Computed values

| Formula | Symmetry | Case | Functional | Result |
|---|---|---|---|---|
| Co3 Sb1 | Pm-3m | - | PBEsol | incompressibility 225 GPa |
| Hf1 O6 Si1 Zn2 | R3 | - | PBEsol | calculated energy gap 3.44 eV |
| B2PAs | I-42d | +0.8% uniaxial strain along [001] | GFN1-xTB (tight binding) | calculated energy gap 1.59 eV |
| Au1 O6 Sb3 | P2/m | at a pressure of 5 GPa | HSE06 | calculated energy gap 1.37 eV |